DFT results

Crystal & System & Functional & Remark & Result \\
\hline
Ga-N bond breaking by H$_{2}$PO$_{4}$⁻(aq) in GaN modeled as a Ga(OH)$_{2}$(H$_{2}$O)-NHGa(OH)$_{2}$(H$_{2}$O) cluster & 3 extra explicit H2O, [etchant] = 1 M, incoming ligand coordinates to the metal first & LC-ωPBE-D3(BJ)/SMD//B3LYP-D4 & this method missed its lab check; the metal has fewer neighbors than in many solids, so may react far more easily than its film; the metal may hold too few waters; ωB97M-V's barriers on metals are below measured ones; forms with a further bridge, which can be much lower, were left out & activation free energy at 25 °C (largest rise from the reactants or any earlier minimum) 63.9 kJ mol⁻¹; base-10 logarithm of the per-bond Eyring rate in s⁻¹ at 25 °C and an etchant concentration of 1 mol L⁻¹ 1.6 \\
Si(111) surface with each topmost Si atom capped by one CH$_{3}$ & surface Si atom (bonded to 3 Si, and to O of the adsorbate; 2.0 Å below the adsorbate-free surface's top heavy atom) beside reacted CO2 (turned into C2H3O2 (with CH3 from the slab, on Si)), at a coverage of 0.87/nm² & PBEsol ΔSCF on r²SCAN+rVV10 geometries & other products may be lower & Si 2p3/2 XPS binding energy referred to the vacuum level of the surface before adsorption and calibrated to a single measured peak 104.17 eV; ΔBE(Si 2p3/2) vs. the substrate peak 0.97 eV \\
gas-phase reaction [InH2(NEtMe)]2 → 2 InH2(NEtMe) & - & r²SCAN-D4//PBE0-D3(BJ) & not checked against measurements & reaction enthalpy for dissociation at 298 K 194.5 kJ mol⁻¹ \\
Ni substituting for Si at the coincidence interface of Pnma NiSi(010) with Ta-terminated WC-type TaN(0001) & one antisite atom per 1.42 nm², matched at 5:19 surface cells, rotated by 7.4°, TaN strained by 3.5% and -3% & r2SCAN & this method missed its lab check; an idealized interface, with no sites tried inside the TaN; the host has moments that may be an artifact; the conductor would break within itself first & Rice–Wang ΔW per antisite atom segregated to the TaN fracture surface (negative if embrittling) 0.78 eV; change in the ideal work of separation per unit area, antisite on the TaN fracture surface 0.09 J/m2 \\
perovskite phase of BaTiO$_{3}$ & (001) epitaxial film at a biaxial misfit strain of -3%, P4mm phase, pseudocubic axes chosen so that a ≤ b & LDA & not checked against measurements & lattice constant a 3.830 angstrom; length of lattice vector b 3.830 angstrom; c-axis length 4.126 angstrom; volume per formula unit 60.51 Å3; mean bridging-anion bond angle between neighbouring octahedra 172.5 degrees \\
a-Si$_{3}$N$_{4}$ & reaction Si-N + NH3 → Si-NH2 + H-N of one molecule with one Si-N bond, one bond selected for low E$_{TS}$, r = 1.8 Å, CN(attacked Si) = 4 N, CN(leaving N) = 3 Si, θ(Si–N–Si) = 114° and 115° relative to the bond & transition-state theory on r²SCAN+rVV10 & not checked against measurements; a learned potential made the glass; other bonds change too; may be several orders of magnitude too high; includes the molecule's move from another atom, where it may react more easily; the attacked bond doesn't fully break; no tunnelling or back reaction & log₁₀ of the elementary-step rate constant in s⁻¹ once the molecule has reached the bond, at 25 °C -13.7 \\
aqueous [SbOCl2(OH)3]²⁻ & octahedral, singlet & B3LYP-D4/C-PCM with no outer waters & - & highest ν$_{harm}$ 3780 1/cm \\
amorphous InGaZnO_x (In/Ga/Zn molar ratio 1/3/6) & O atom (bonded to 2 Ga and 2 Zn; to 1 Ga and 2 Zn without the defect; 2.74 Å from the defect) at interstitial H (charge -1; as H on metal; nearest metals Zn at 1.6 Å, Zn at 1.7 Å, Zn at 2.7 Å, Zn at 3.0 Å and Zn at 3.0 Å) & LAK on r²SCAN geometries & such values missed their lab check; a learned potential made the glass; usually not the lowest form at this charge & ¹⁷O QCC (C_Q) -2.76 MHz \\